DFT results

interstitial H near the interface of SiO2 on relaxed Si0.75Ge0.25(001), 8.6 Å into the Si0.75Ge0.25 from interface 1, bonded to 2 Si at charge +1, bonded to 1 Si at charge -1 | HSE06 (remark: one site in one model; a metastable level; its depth differs with its charge; this method missed its lab check; includes rebonding) | optical (vertical) defect level for charge -1 → 0, referenced to the valence band edge of Si<sub>0.75</sub>Ge<sub>0.25</sub> 0.09 eV | ionic relaxation energy in charge state 0 after a vertical transition from charge state -1 0.19 eV | mass-weighted displacement ΔQ between charge states 0 and -1 5.7 amu^½ Å